First-principles data

formula & space group & functional & atomic volume [Å³/atom] \\
\hline
ZrBi$_2$B$_2$O$_8$ & No. 166 & r²SCAN+rVV10 & 11 \\